Computed values

DFT-HSE06 run on FrTl3Br4 (space group Cmmm) finished: calculated minimum direct energy gap = 3.39 eV, calculated electronic band gap Eg with SOC included = 3.01 eV, calculated smallest same-k valence-to-conduction gap with SOC = 3.04 eV
DFT-r2SCAN run on LaYAu4 (space group P4/mmm) finished: La 5d PDOS at EF (states/eV/La atom) = 0.68, La 4f PDOS at EF (states/eV/La atom) = 0.12, Y 4d PDOS at EF (states/eV/Y atom) = 0.65, Au 5d PDOS at EF (states/eV/Au atom) = 0.041
DFT-r2SCAN run on CuAu6Sb (space group P4/mmm) finished: number of electrons in occupied 5p states per Sb atom = 3.5, occupied Sb 5p band centre relative to EF = -4.03 eV
r2SCAN+rVV10 run on ordered K₀.₅Na₀.₅MgSb (space group P4mm) finished: calculated smallest same-k valence-to-conduction gap with SOC = 1.38 eV
DFT-r2SCAN run on MnB₂ (manganese diboride) (space group Pmmn) finished: color coordinate L* = 73, a* (CIELAB colour) = 1, b* value = 0.00, CIELAB chroma = 1
DFT-r2SCAN run on SbP₂O₇ (space group P2₁/c), Sb-121 Mossbauer data finished: average isomer shift relative to InSb = 0.38 mm/s
r2SCAN+U+rVV10 run on Na2NiCl5 (space group P21/m) finished: net spin moment = 0.0 μB/atom
r2SCAN+rVV10 shifted to the HSE06 gap run on Tl₂CuBr₄ (space group P4/mmm) finished: calculated optical absorption onset relative to Eg = 0.14 eV, lowest photon energy with direct absorption coefficient α_dir ≥ 10 μm⁻¹ = 1.88 eV, ideal solar conversion efficiency of a 0.5 micron thick PV cell without phonon-assisted absorption = 22.8 %
DFT-r2SCAN run on IrIn₃ (space group P4₂/mnm) finished: N(EF) = 0.19 per eV per atom
DFT-r2SCAN run on Y₂MnRh₄Ge₃ (space group P-4m2) finished: N(EF) = 0.47 per eV per atom
DFT-r2SCAN run on V₄Mo₃Al (space group P4/mmm) finished: ε2 at 0.5 eV excluding the intraband (Drude) term = 79, ε2 at 0.75 eV excluding the intraband (Drude) term = 60, ε2 at 1 eV excluding the intraband (Drude) term = 64, ε2 at 1.25 eV excluding the intraband (Drude) term = 57, ε2 at 1.5 eV excluding the intraband (Drude) term = 47, ε2 at 2 eV excluding the intraband (Drude) term = 27
DFT-r2SCAN run on Fe3Co2 (space group R-3m) finished: N(EF) = 0.42 per eV per atom
r2SCAN + spin-orbit coupling run on layered lithium chromium oxide finished: magnetocrystalline anisotropy energy per unit volume = 0.19 MJ/m³, magnetic anisotropy energy (MAE) = 0.042 meV per magnetic atom
DFT-r2SCAN run on Y₈CuSe₇ (space group Fm-3m) finished: σ_abs/V for a small spherical nanoparticle in water at λ = 400–700 nm = 31 μm²/μm³, σ_abs/V for a small spherical nanoparticle in water at λ = 700–1350 nm = 12 μm²/μm³
DFT-r2SCAN run on Sr2CaAu4Sn3 (space group P-4m2) finished: average atomic basin volume of strontium from Bader analysis = 21.0 Å^3, average atomic basin volume of calcium from Bader analysis = 14.3 Å^3, average atomic basin volume of gold from Bader analysis = 30.9 Å^3, average atomic basin volume of tin from Bader analysis = 26.7 Å^3
r2SCAN+rVV10 shifted to the HSE06 gap run on Fr₃Bi₂Cl₉ (space group P-3m1) finished: refractive index in the long-wavelength limit = 1.92, electronic contribution to the dielectric constant = 3.71, index of refraction n for 589 nm light = 1.99, double refraction at long wavelengths = 0.001, Δn at 589 nm = 0.002, Abbe number (νd) = 18
DFT-HSE06 run on LiLa₃B₂O₈ (space group P-3m1) finished: calculated minimum direct energy gap = 5.74 eV, calculated electronic band gap Eg with SOC included = 5.65 eV
r2SCAN+rVV10 run on C₂H₉BKN (space group P2₁/c) finished: number of electrons in occupied 2p states per N atom = 3.7, occupied N 2p band center relative to the valence band maximum = -3.69 eV, number of electrons in occupied 1s states per H atom = 0.8, occupied H 1s band center relative to the valence band maximum = -4.77 eV
DFT-r2SCAN run on HfNbSn (space group I4/mmm) finished: calculated electronic band gap = 0.0 eV
DFT-r2SCAN run on Ti₂Ta₂Pt (space group I4/mmm) finished: Bader partial charge averaged over Ti sites = 1.20 e, Bader partial charge averaged over Ta sites = -0.33 e, Bader partial charge averaged over Pt sites = -1.75 e
r2SCAN+rVV10 run on NaTl₂InCl₄ (space group P2/m) finished: me* (DOS) = 0.50 m_e, CB effective density of states at room temperature = 8.9e+18 per cm³, energy offset of the second conduction band from the first = 0.07 eV, hole eff. mass = 0.40 m_e, hole density-of-states effective mass = 0.43 m_e, valence-band effective DOS at room temperature = 7.1e+18 per cm³
r2SCAN+U run on SrUCl₆ (space group R-3) finished: number of electrons in occupied 6d states per U atom = 2.1, number of electrons in occupied 5f states per U atom = 2.7, occupied U 5f band center relative to the valence band maximum = -0.74 eV, number of electrons in occupied 3p states per Cl atom = 5.5, occupied Cl 3p band center relative to the valence band maximum = -2.31 eV
DFT-r2SCAN run on SrAg(HF2)F4 (space group P-1) finished: nearest-neighbour H–F distance = 1.15 Å, nearest-neighbour Ag–F distance = 1.91 Å, nearest-neighbour Sr–F distance = 2.49 Å
DFT-r2SCAN run on SrYMg2Au4 (space group R-3m) finished: calculated electronic band gap = 0.0 eV